First-principles data

| compound | space group | case | functional | remark | result | observed |
|---|---|---|---|---|---|---|
| YbNiP (ytterbium nickel phosphide) | P6_3/mmc | - | r2SCAN | - | mean atomic volume 16.7 A^3/atom | - |
| NaTi2W4Bi2 | I4/mmm | (001) surface | r2SCAN | - | γ_surf 0.28 J m-2 | - |
| CuRuO4 (copper ruthenium oxide) | Cmmm | - | r2SCAN | with most of the surface rearranged | ⟨γ⟩_Wulff 0.68 J m-2; Wulff area fraction of the main facet family 67 %; particle flatness (Wulff model) 1.27; elongation ratio of the Wulff shape 1.09; ECS sphericity 0.88; nanoparticle formation energy (size 5 nm) -0.800 eV atom⁻¹ | - |
| cubic BSb | - | (210) facet | r2SCAN | may be polar | γ_surf 1.31 J m-2 | - |
| TiNb15Co16Ge12Si4 | Pm | - | r2SCAN | - | site magnetic moment (max.) 0.42 Bohr magnetons; net magnetization 0.00 T; abs((N_↑ − N_↓)/(N_↑ + N_↓)) at EF 0.00 % | - |
| Y2MgRh2 intermetallic | P4/mbm | - | PBEsol | - | heat of formation -0.63 eV atom⁻¹ | - |
| Cs2LiAlCl6 | Fm-3m | - | r2SCAN | - | theoretical density 3.31 g/cm³; E_hull (compound itself excluded from the hull) 38 meV per atom; cohesive energy 3.52 eV atom⁻¹ | - |
| Cr3SnN (chromium tin nitride) | P-4m2 | - | r2SCAN | - | shear modulus 45 GPa; Young's modulus E 119 GPa | - |
| YMnFeO4 (yttrium manganese iron oxide) | P2_1/c | - | HSE06 | - | site magnetic moment (max.) 4.01 Bohr magnetons; net magnetization 0.00 T; ferromagnetic stabilization energy relative to the lowest competing magnetic order -123 meV per magnetic atom | - |
| NiRuTe4 (nickel ruthenium telluride) | P2_1/c | (102) facet | r²SCAN+rVV10 | - | WF 4.83 eV | - |
| Au2Ti4SiC2 | R3m | - | r2SCAN | - | shear modulus 84 GPa; Young's modulus E 214 GPa | - |
| TaIr4Si | P21/m | - | r2SCAN | - | shear modulus 152 GPa; Young's modulus E 393 GPa | - |
| Pd11Ag24I | Cm | - | r2SCAN | - | heat of formation -0.03 eV atom⁻¹ | - |
| Li12BiNb3O16 | R3m | neutral O vacancy | r2SCAN | - | M_tot(with vacancy) − M_tot(pristine) 0.00 Bohr magnetons | - |
| Na4Zn3Se5 (sodium zinc selenide) | Pnma | As-on-Se substitution (As_Se) | r²SCAN, against HSE06's band edges | - | donor level below the CBM 2.00 eV; deepest defect energy level (above the VBM or below the CBM, whichever is closer) 1.03 eV; acceptor transition level relative to the valence band maximum 1.03 eV; defect capture barrier Eb (classical) 0.33 eV | - |
| HfW2N4 (hafnium tungsten nitride) | Pbcn | (100) facet | r2SCAN | may be polar | γ_surf 4.04 J m-2 | - |
| Na3Sc8Zr3S16 (sodium scandium zirconium sulfide) | P6_3/mmc | (0001) facet | r2SCAN | - | γ_surf 0.54 J m-2 | - |
| Ti2Nb3N6 | P63/mcm | - | r2SCAN | - | theoretical density 6.48 g/cm³; cohesive energy 6.74 eV atom⁻¹; Fermi-level density of states 0.282 per eV per atom | - |
| Ti2CsOTe2 | P4/mmm | - | r²SCAN+rVV10 | - | site magnetic moment (max.) 0.69 Bohr magnetons; net magnetization 0.00 T; abs((N_↑ − N_↓)/(N_↑ + N_↓)) at EF 0.00 % | - |
| Zn23N16 (zinc nitride) | P1 | (2-10) facet | r2SCAN | - | γ_surf 1.02 J m-2 | - |
| TiO2 (titanium oxide) | C2/m | - | HSE06 | - | computed minimum direct energy gap 4.29 eV | TiO2 (anatase, I41/amd): smallest direct gap = 3.5 eV |
| AgVWO6 (silver vanadium tungsten oxide) | P-1 | (101) facet | r2SCAN | - | ionization potential (IP) 7.03 eV | - |
| Al2Fe4TaTiH | Pmmm | - | r2SCAN | - | computed VBM–CBM gap 0.00 eV | - |
| CsSc16Hf6Te36 (cesium scandium hafnium telluride) | R3 | - | r²SCAN+rVV10 | - | magnetic moment per atom 0.00 μB per atom | - |